Q: What does SG4 give for C3H9ClSi in P2_1/m, #11 (ε_biax = +1% in the (100) plane)?
A: The mean electron mass is 0.57 electron masses.

Q: What does HSE give for In5AlAs2P4 in P1 (+0.5% biaxial strain in the (010) plane)?
A: The mean electron mass is 0.09 electron masses.

Q: What does HSE06+D3 give for Te2Se in P6_3mc, #186 (-1.5% strain applied along the [0001] axis)?
A: The mean electron mass is 0.12 electron masses.

Q: What does mBJ give for ordered Na0.8K0.2I in R-3m, #166?
A: The mean electron mass is 0.37 electron masses.

Q: What does r²SCAN give for YSc3In2N6 in Amm2 (-3.6% biaxial strain in the (001) plane, other dimensions held) (remark: doubtful)?
A: The mean electron mass is 0.38 electron masses.

Task: estimate the HSE result for CuBC4N4 in P-43m, #215.
Answer: mean electron mass 2.45 electron masses

Task: estimate the optB88-vdW result for cubic perovskite BaTiO3.
Answer: mean electron mass 0.58 electron masses
Experimentally, BaTiO3 (P4mm) has an electron mass of 6.5 m_e.

Task: estimate the GGA-PBEsol result for GeSi5 in P2/c (remark: doubtful).
Answer: mean electron mass 0.28 electron masses